amorphous InGaZnO4 of low density (5.53 g/cm³), Zn atom (bonded to 4 O; 3.16 Å from the defect) at interstitial H (charge -1; as a hydroxyl; nearest metals Zn at 2.5 Å, Zn at 2.5 Å, Zn at 2.7 Å, Zn at 3.2 Å and Zn at 3.6 Å) by r2SCAN meta-GGA (remark: not checked against measurements; a learned potential made the glass; it may ionize in a larger cell; metals trap two of the electrons, and in HSE06 such forms are almost never as stable as charge +1; includes a lasting rearrangement of the glass; without the cell's charged background, about 0.2 eV higher per unit of positive charge; with the core hole its sign may differ) => Zn 1s binding energy shift in the initial-state approximation, relative to the Zn mean in the pristine film 0.26 eV, ΔE_B(Zn 1s, initial state) with respect to the same site in the defect-free cell 0.02 eV